{"compound": "untwisted (0°) GaS bilayer with AbbA BccB interlayer registry", "system": "at -4% biaxial strain, sites lettered from the bottom, anions in capitals", "method": "rev-vdW-DF2", "remark": "not checked against measurements", "perpendicular distance between facing atomic planes of neighbouring layers [angstrom]": 3.174, "out-of-plane potential difference (top minus bottom, in vacuum) [mV]": -17.9, "wavenumber of the rigid-layer shear mode [cm-1]": 14.8, "wavenumber of the rigid-layer breathing mode [cm-1]": 29.6, "average electrostatic potential at the top-layer atoms relative to the bottom-layer atoms [mV]": -17.5}
{"compound": "rebonded SB step model of otherwise clean Si(001)-(2 × 1)", "system": "reaction Br* + H* → HBr(g) (recombinative desorption) at the two atoms of the upper terrace's last dimer (Si-Br and Si-H), 4.73 nm² cell", "method": "rev-vdW-DF2//r²SCAN+rVV10", "remark": "not checked against measurements; other bonds change too; the steps were kept buckled, though a level form with spins is lower in some methods", "ΔE_rxn (separated products) [eV]": 2.62}
{"compound": "bare wurtzite ZnO(10-10)", "system": "etch step (*Cl)2(*O)2(*OH)Zn → the surface without it + ZnCl2(g) (ZnCl2 leaving; once the site has reacted with 2 HCl), 1.34 nm² cell", "method": "r²SCAN+rVV10", "remark": "the saddle covers only part of the step; the saddle may be that of another motion; so low a frequency is only rough", "lower bound on the wavenumber of the unstable (imaginary) mode at the TS [cm-1]": 29}
{"compound": "corundum (alumina)", "system": "complex of C replacing Al and Zn replacing Al, charge -1, spin 1/2, about C1 symmetry, nucleus: Zn with 6 O at 1.92 to 2.20 Å, part of the defect, 2.84 Å from the atom with the most spin", "method": "DD-PBE0 on HSE06 geometries", "eQV_zz/h (⁶⁷Zn) [MHz]": 17.7, "Voronoi spin population of the atom [electrons]": 0.001}
{"compound": "hydroxylated (101) face of α-cristobalite SiO2 with 4.9 OH nm⁻² present as single silanols", "system": "band of the torsion of OH bonded to Si (one mode per cell) at the reacting site before the step Hf-O-H* + ZnEt2 → Hf-O-ZnEt* + C2H6 (earlier: HfCl4 binds at O-H and loses Cl as HCl, then H2O replaces the grafted group's Cl with OH, releasing HCl (three times)), 1.6 nm² cell", "method": "PBEsol", "remark": "not checked against measurements", "infrared intensity per cell for polarization perpendicular to the surface [km/mol]": 2.8}
{"compound": "aqueous cleavage of the Si-Si bond of Si(OH)3-SiH2PH2 (a cluster model of phosphorus-doped silicon) by F⁻", "system": "3 further explicit waters, etchant at 1 mol/L, associative path", "method": "ωB97M-V/SMD//B3LYP-D4", "remark": "this method missed its lab check; the change with temperature is unreliable", "maximum Gibbs energy rise from the reactants or any minimum to a later transition state at 80 °C [kJ mol⁻¹]": 50.4, "common logarithm of the transition-state theory (TST) rate per bond per second in 1 molar etchant at 80 °C": 5.4}
{"compound": "amorphous Ga-Zn-O (Ga:Zn = 5:1) containing one interstitial O2 molecule", "system": "mean over sites beside voids", "method": "HSE06", "remark": "a learned potential made the glass; not checked against measurements, and a related check on crystals missed", "U_eff [eV]": 0.23}
{"compound": "acetylacetone (enol) adsorbed on fluorinated bixbyite In2O3(111), with 10.1 F per nm²", "system": "coverage 0.56 per nm², intact", "method": "HSE06-D3//r²SCAN+rVV10", "remark": "not checked against measurements; one of several forms of this termination", "E_ads (negative for stable adsorption) [eV]": -1.31}
{"compound": "monoclinic zirconia", "system": "complex of Nb replacing Zr and Y replacing Zr, charge -1, spin 1/2, about C1 symmetry, nucleus: Zr with 7 O at 2.05 to 2.28 Å, 3.42 Å from the atom with the most spin", "method": "PBEsol on HSE06 geometries", "remark": "hardly checked against measurements for such a metal; the isotropic part lacks core polarization", "b(⁹¹Zr) (axial hf coupling, A∥ = a + 2b) [MHz]": -0.66}
{"compound": "TS2 for Al–N cleavage in Al(OH)F(H2O)-NHAl(OH)2(H2O) (AlN cluster model) by HF + H3O⁺ in water", "system": "3 further explicit waters, etchant at 1 mol/L, its parts already together, a path on which the metal first binds the new group; at this point: Al-N breaks", "method": "B3LYP-D4/C-PCM", "Al-N bond distance (bond to the leaving group) [angstrom]": 2.802, "imaginary frequency magnitude [cm-1]": 231}
{"compound": "HfO2 on In2O3 (both amorphous)", "system": "O atom (bonded to 3 In at 2.04 to 2.30 Å; 3.7 Å from the defect's centre; 4.1 Å into the amorphous In2O3 from the interface) at an O vacancy with 2 N in place of 2 O beside it (charge +3; spin moment 1 μB; 1.0 Å into the amorphous In2O3 from the interface) in a stack", "method": "HSE06 ΔSCF", "remark": "atoms' shifts narrowly missed their lab check; one small model of the interface; the mean of any spin-split line; includes a wider rearrangement of the stack; an unsure alignment; atoms move off their sites; the defect has rebonded away from its first site", "O 1s chemical shift from the average binding energy in the bulk-like region of the amorphous In2O3 in the absence of the defect [eV]": 0.24}
{"compound": "hydrogen atom adsorbed on Al/Co-terminated CoAl (110) with Al precoverage of 14.3 per nm²", "system": "0.91 nm² cell", "method": "RPBE//rev-vdW-DF2", "remark": "the same calculation in rev-vdW-DF2 missed its lab check on clean surfaces", "formation energy relative to H2(g) [eV]": -0.50, "E_ads − E_ads(clean surface), positive if weaker [eV]": 0.10}